Computed values

Crystal  Case  Functional  Remark  Energy change from the stoichiometric interface (relative to N2 and O2 at 0 K, uncorrected) [eV per N replaced]
a shorted capacitor of wurtzite AlN (0001) between Pt(111) electrodes  8 cation planes thick, fcc Pt strained to fit the film, abrupt single-domain model, with 1/3 N removed and 1/3 O added for each outermost cation at its top interface, polarized away from the top interface  PBEsol with a finer k-mesh on r2SCAN+rVV10 geometries  not checked against measurements; an electrode reconstructed; an electrode reconstructed in the reference capacitor; includes any change in the interface's reconstruction  -3.45